Computed values

When ordered TaMo0.5W0.5N (P4mm) (1 + 1 superlattice) is calculated with PET-OMat-S (machine-learned potential), the arithmetic mean of the Voigt and Reuss shear moduli is 158.8 GPa, the VRH Young's modulus is 406.7 GPa, the maximum phonon frequency at Γ (simulation cell) is 604.6 cm-1, the VRH Poisson's ratio is 0.281, the vL (polycrystal) is 5.949 km/s and the polycrystalline shear wave velocity is 3.285 km/s.
We ran PET-OMat-S (machine-learned potential) on Mn2Al4GaGe (manganese aluminum gallium germanide) (P-6m2) (1 + 1 superlattice) and found that its arithmetic mean of the Voigt and Reuss shear moduli is 32.00 GPa, its VRH Young's modulus is 87.35 GPa, its maximum phonon frequency at Γ (simulation cell) is 333.0 cm-1 and its VRH Poisson's ratio is 0.365.
We ran MACE-MPA-0 (machine-learned potential) on the Sc-Ti-Co compound ScTi2Co (P2_1/m) and found that its arithmetic mean of the Voigt and Reuss shear moduli is 37.18 GPa, its VRH Young's modulus is 98.53 GPa, its VRH Poisson's ratio is 0.325, its vL (polycrystal) is 5.392 km/s, its polycrystalline shear wave velocity is 2.745 km/s and its θD^el is 357.6 K.
When ordered Si0.5Ge0.5SeS (P2_1) (2 + 2 superlattice) is calculated with PET-MAD-S 1.6+D3(BJ) (machine-learned potential), the arithmetic mean of the Voigt and Reuss shear moduli is 10.43 GPa, the VRH Young's modulus is 26.02 GPa and the VRH Poisson's ratio is 0.248.
When Hf2CTe (R3m) is calculated with MACE-MPA-0 (machine-learned potential), the arithmetic mean of the Voigt and Reuss shear moduli is 84.51 GPa, the VRH Young's modulus is 214.5 GPa, the elastic stiffness coefficient c11 is 261.2 GPa, the elastic stiffness coefficient c12 is 100.3 GPa, the elastic stiffness coefficient c13 is 100.4 GPa and the elastic stiffness coefficient c33 is 270.5 GPa.
We ran PET-OMat-S (machine-learned potential) on AgCdInS3 (silver cadmium indium sulfide) (Cm) and found that its arithmetic mean of the Voigt and Reuss shear moduli is 15.86 GPa, its VRH Young's modulus is 43.13 GPa, its VRH Poisson's ratio is 0.360, its vL (polycrystal) is 3.942 km/s, its polycrystalline shear wave velocity is 1.844 km/s and its θD^el is 209.7 K.
When the Pd-Pt-Ru compound Pd5Pt5Ru2 (Pmmm) (1 + 1 superlattice) is calculated with SevenNet-0 (machine-learned potential), the arithmetic mean of the Voigt and Reuss shear moduli is 45.67 GPa, the VRH Young's modulus is 126.8 GPa, the VRH Poisson's ratio is 0.389, the vL (polycrystal) is 4.036 km/s, the polycrystalline shear wave velocity is 1.722 km/s and the θD^el is 233.1 K.
When the Re-Au-Ga compound ReAuGa2 (Pmma) is calculated with PET-OMat-S (machine-learned potential), the arithmetic mean of the Voigt and Reuss shear moduli is 31.13 GPa, the VRH Young's modulus is 86.54 GPa, the VRH Poisson's ratio is 0.390, the vL (polycrystal) is 3.625 km/s, the polycrystalline shear wave velocity is 1.539 km/s and the θD^el is 203.4 K.
We ran MACE-MPA-0 (machine-learned potential) on Sr3CaAg2Sb2 (P-4m2) and found that its arithmetic mean of the Voigt and Reuss shear moduli is 15.95 GPa, its VRH Young's modulus is 40.56 GPa, its elastic stiffness coefficient c11 is 50.34 GPa, its elastic stiffness coefficient c12 is 22.39 GPa, its elastic stiffness coefficient c13 is 16.48 GPa and its elastic stiffness coefficient c33 is 55.02 GPa.
We ran MACE-MPA-0+D3(BJ) (machine-learned potential) on GeSeS (P2_1/c) (2 + 2 superlattice) and found that its arithmetic mean of the Voigt and Reuss shear moduli is 9.42 GPa, its VRH Young's modulus is 23.83 GPa and its VRH Poisson's ratio is 0.265.
When Ta2Nb2FePt (Cmme) (1 + 1 superlattice) is calculated with SevenNet-0 (machine-learned potential), the arithmetic mean of the Voigt and Reuss shear moduli is 36.92 GPa, the VRH Young's modulus is 105.3 GPa, the VRH Poisson's ratio is 0.426, the vL (polycrystal) is 4.659 km/s, the polycrystalline shear wave velocity is 1.676 km/s and the θD^el is 221.2 K.
We ran PET-MAD-S 1.6 (machine-learned potential) on ordered PtGeTe0.5Se0.5 (P2_1) (2 + 2 superlattice) and found that its arithmetic mean of the Voigt and Reuss shear moduli is 66.55 GPa, its VRH Young's modulus is 168.6 GPa, its maximum phonon frequency at Γ (simulation cell) is 234.2 cm-1, its VRH Poisson's ratio is 0.267, its vL (polycrystal) is 4.488 km/s and its polycrystalline shear wave velocity is 2.530 km/s.